DFT results

According to r²SCAN+rVV10, freestanding monolayer 2H-MoS2 with NH2 at the S site (remark: such values missed their lab check) has a (0/1+) CTL above the VBM of 0.64 eV, a (0/1+) CTL below the CBM of 1.13 eV, an ε(+1/0) − E_vac of -5.52 eV, a (1-/0) CTL above the VBM of 1.92 eV, a (1-/0) CTL below the CBM of -0.15 eV and an ε(0/-1) − E_vac of -4.24 eV.

At the LAK on r²SCAN geometries level, an In atom (bonded to 5 O at 2.02 to 2.37 Å) in amorphous InGaZnO4 of low density (5.24 g/cm³) (defect-free, quenched sample 5) (remark: such values missed their lab check, which had only other elements; a learned potential made the glass) shows a quadrupole coupling constant C_Q of ¹¹⁵In of -271 MHz.

At the rev-vdW-DF2 level, the dissociation step *CH2NH → *CH2 + *NH on the (100) facet of TiN terminated by both N and Ti (remark: this method missed its lab check; the barrier may be too low, as DFT didn't follow the whole path) shows an activation energy from the adsorbed reactant of 1.88 eV and an apparent activation energy relative to the gas-phase reactant of 0.84 eV.

At the optB88-vdW//r²SCAN+rVV10 level, the reaction [C4H12NSi]* + Ru(tmm)(CO)3 → [C4H12NSi]Ru(tmm)(CO)2* + CO (Ru(tmm)(CO)3 = tricarbonyl(trimethylenemethane)ruthenium) at a full inhibitor layer of bis(dimethylamino)dimethylsilane (bound by SiMe2(NMe2)2 + H* → SiC4H12N* + C2H7N; 0.7 per nm²) on methylated a-SiO2 slab modeling SiOCH, bearing 2.8 Si-CH3 groups and 1.4 OH groups per nm² (in-plane cell area 1.45 nm²) (remark: not checked against measurements; an unconfirmed saddle; one patch of a glass that a learned potential made; the slab may have a lower form) shows an apparent activation energy relative to the separated reactants of 1.18 eV and a reaction barrier from the adsorbed state of 1.98 eV.

At the rev-vdW-DF2//r²SCAN+rVV10 level, the reaction Hf(py)2* + 4 F* → Hf vacancy + HfF4(py)2(g) (py = pyridine) at a top Hf atom (originally bonded to 6 F) on amorphous form of HfF4 (1.39 nm² slab cell) (remark: not checked against measurements; a state may be metastable; one site of one small amorphous model) shows an etch product desorption energy of 2.68 eV.

At the r²SCAN+rVV10 level, hydroxylated monoclinic ZrO2(-111), with 4.5 bridging OH per nm², after adsorbing 4.5 HCl per nm² (1.33 nm² cell) (remark: a rebuilt layer, which a real surface needn't reach) shows a q_Zr from Bader analysis before modification, averaged over surface Zr that will bond to 1 added Cl of 2.69 e, a mean Bader charge of surface Zr bonded to 1 added Cl, after modification of 2.66 e, a mean Zr–O back-bond length before modification, for back bonds that stay intact, surface Zr bonded to 1 of the added Cl of 2.177 angstrom and a post-modification average Zr–O back-bond distance (unbroken bonds) at surface Zr sites with 1 added Cl of 2.160 angstrom.

At the HSE06 on r²SCAN geometries level, an In atom (neighbours O at 2.10, 2.16, 2.19, 2.20 and 2.23 Å; nearest metal Zn at 2.95 Å; 2.63 Å from the defect) at an O vacancy holding one H (charge 0; as H on metal; the missing O was bonded to 1 In and 3 Zn; nearest metals In at 1.9 Å, Zn at 1.9 Å, In at 2.4 Å, In at 2.6 Å and Zn at 3.2 Å) in indium zinc oxide (amorphous, 1 In per 2 Zn) (remark: a learned potential made the glass; it may ionize in a larger cell; this form is never the stable one in HSE06) shows a s-projected atomic spin population (PAW sphere) of 0.002 electrons, an on-site p spin magnetisation within the PAW radius of 0.001 electrons and a d component of the site-projected spin magnetisation (PAW sphere) of 0.001 electrons.

According to transition-state theory on r²SCAN+rVV10, one N2 molecule on free-standing monolayer h-BN with a ten-atom hole (two fused rings) whose 8 rim atoms each carry one H (the relaxed defect's two sides differ, and one is called the upper) (remark: not checked against measurements; rough, by a factor of ten or more; no tunnelling) has a log10 of the permeation rate per pore in s⁻¹ from the gas at 1 bar and 25 °C of 2.4, a log10 A (through-sheet barrier-crossing prefactor A in s⁻¹ per opening, from gas at 1 bar, 25 °C) of 5.8, a log10 of the permeation rate per pore in s⁻¹ from the gas at 1 bar and 400 °C of 4.8 and a log10 A (through-sheet barrier-crossing prefactor A in s⁻¹ per opening, from gas at 1 bar, 400 °C) of 6.3.

According to HSE06 ΔSCF on r²SCAN geometries, an In atom (neighbours O at 2.13, 2.14, 2.18, 2.20, 2.20 and 2.26 Å; nearest metal Ga at 3.04 Å; 3.17 Å from the defect) at interstitial H (charge +1; as a hydroxyl; nearest metals Ga at 2.4 Å, In at 2.7 Å, Ga at 2.8 Å, In at 2.8 Å and In at 2.8 Å) in amorphous oxide with a metal composition of In:Ga:Zn = 4:2:3 (remark: not checked against measurements; a learned potential made the glass; without the cell's charged background, about 0.2 eV higher per unit of positive charge) has an In 3d XPS binding energy shift vs. the mean over In atoms in the defect-free film of -0.43 eV.

According to r2SCAN, a Ga atom (bonded to 5 O at 1.85 to 2.03 Å) in amorphous oxide with a metal composition of In:Ga:Zn = 1:3:2 (pristine, quenched model 7) (remark: such values missed their lab check; a learned potential made the glass) has a C_Q (e²qQ/h) of ⁷¹Ga of 5.2 MHz and a quadrupolar asymmetry parameter ηQ of 0.75.

According to r²SCAN ΔSCF on r²SCAN+rVV10 geometries, a surface Si atom (bonded to H and 2 Si, and to O of the adsorbate; 1.4 Å below the adsorbate-free surface's top heavy atom) beside reacted MeSO3H (split into CH4O2S (with no bond to the surface) and O (on Si)) on (OH + H)/Si(100)-(2×1) (one pair per dimer, all OH on one side of the row) (adsorbed at a surface density of 0.85 × 10¹⁴ per cm²) (remark: its lab check passed, but had no case like this; other products may be lower) has a BE(Si 2p3/2) relative to E_vac of the surface prior to adsorption (single-line experimental calibration) of 104.70 eV, a ΔEB(Si 2p3/2) relative to the substrate line of 1.13 eV, an initial-state Si 2p3/2 chemical shift referenced to the substrate signal of 0.47 eV and a ΔBE_final(Si 2p3/2) vs. substrate peak of 0.66 eV.

According to PBEsol + Landauer transport, a twin boundary on the (21-32) plane of hcp Zr (remark: the same calculation in r2SCAN missed its lab check) has a specific resistance (resistance × area) of 2.92 fΩ m², an average electron reflection coefficient of 60.8 % and a Landauer conductance per unit cross-sectional area of 0.2084 ×10¹⁵ S/m².

According to r²SCAN+rVV10//rev-vdW-DF2, C2* → 2 C* on the Co/Si-terminated CoSi2(110) surface (remark: the same calculation in rev-vdW-DF2 missed its lab check; the surface itself rearranges) has an activation energy from the adsorbed reactant of 1.84 eV.

According to HSE06, P_N in wurtzite AlN (charge +3, spin 1/2, about C1 symmetry, nucleus: N with 4 Al at 1.83 to 1.91 Å, 3.19 Å from the atom with the most spin, mean of 2 alike) (remark: a lower, rearranged state exists) has a spin-up minus spin-down p occupation in the atom's PAW sphere of 0.053 electrons.

At the rev-vdW-DF2 level, CHCHCHCCHCHC(a) → CCHCHCCHCHC(a) + H(a) on the Rh(211) facet (remark: not checked against measurements) shows a ΔEr (each adsorbed species calculated separately) of -0.55 eV.

According to rev-vdW-DF2, detachment of acac from BH2 in BH2OC(CH3)(CHC(CH3)(O))* on Ru(10-11), with both fragments remaining adsorbed (acac: acetylacetonate) has a r(B···O) of the scissile bond in the transition structure of 2.18 angstrom, a ν_imag of the transition state (magnitude, slab frozen) of 241 cm-1, a net adsorbate charge at the transition state from Bader analysis of -1.10 e and a ΔZPE‡ (forward) of -0.04 eV.

According to r²SCAN+rVV10, single Ni atom on freestanding 1H-phase MoS2 monolayer with both S atoms removed from each of two neighbouring columns (remark: not checked against measurements) has an energy barrier for passing through the monolayer from the landing site of 1.45 eV.

According to r2SCAN, Cu_Hf in monoclinic HfZrO4 (space group Pc) (N↑ − N↓ equivalent to 3 μB at q = +2 and 4 μB at q = +1, higher-lying local minimum at q = +1) (remark: the same atoms are lower as another defect; one charge is never the lowest (negative U); one charge would lose its carrier to a band; this method missed its lab check) has a (1+/2+) CTL above the VBM of -0.19 eV and a (1+/2+) CTL below the CBM of 4.66 eV.

At the r2SCAN level, interstitial F in wurtzite GaN (space group P63mc) (net spin 0 μB at charge +1 and 1 μB at charge 0) (remark: one charge is never the lowest (negative U); this method missed its lab check) shows a (0/1+) CTL above the VBM of 0.04 eV and a (0/1+) CTL below the CBM of 2.33 eV.

At the PBE0-D3(BJ)//ωB97X-D3(BJ) level, the gas-phase dissociative ionization e⁻ + NbOF2 → NbF2 + O⁺ + 2 e⁻ (remark: not checked against measurements) shows a thermochemical threshold at 0 K of 20.86 eV.

At the ωB97X-D3(BJ) level, the saddle point for the gas-phase AlF3 + SiH2Cl2 → Al(SiHCl2)F2 + HF silylation reaction (on the singlet potential energy surface) shows a length of the developing hydrogen–fluorine bond of 1.03 angstrom and a Mayer bond order between the bond-forming H and F atoms of 0.66.

According to r²SCAN+rVV10//rev-vdW-DF2, the reaction N2* → 2 N* on Ni/Si-terminated NiSi(010) (axes b < a < c) (remark: not checked against measurements) has a ΔEr (each adsorbed species calculated separately) of -2.00 eV.

According to HSE06 (partly with r²SCAN force constants) + T-matrix and Boltzmann transport, a vacant Ga lattice site in cubic GaAs (q = -3, without phonon-carrier scattering) (remark: the same calculation in r2SCAN missed its lab check on dopants that give free carriers; the defect's scattering is probably a little low; the change in the bonds probably reaches beyond the atoms calculated; from a small supercell, whose images affect the defect strongly; a lower structure may have been missed; this charge state may not be the stable one) has a phononic thermal conductivity at 300 K with 1 × 10¹⁷ defects per cubic centimeter of 46.1 W/m-K, a lattice thermal conductivity (LTC) with 1 × 10^18 defects/cm^3 at T = 300 K of 45.0 W/m-K, a κph (T = 300 K, n_def = 1 × 10¹⁹ cm⁻³) of 37.8 W/m-K, a κ_latt(300 K) at a defect concentration of 1×10²⁰ cm⁻³ of 19.4 W/m-K and a lattice thermal conductivity (LTC) with 1 × 10^21 defects/cm^3 at T = 300 K of 6.71 W/m-K.

According to B2GP-PLYP-D3(BJ)//ωB97X-D3(BJ), gas-phase dissociative attachment (e + In(SiCl3)Cl2 → SiCl3 + InCl2⁻) (remark: not checked against measurements) has a thermochemical threshold at 0 K of -0.79 eV.